FePd (iron palladium) [R-3m] / EAM (force field) / elastic constant C44: 46.01 GPa